We ran DFT-LDA on Bi substituting for Sn (site 2 of 3) in Sn3Si13 [Pm] (1 in 6) (remark: doubtful: it includes the strain energy of another functional's geometry) and found that its energy of substitution is 0.9 eV.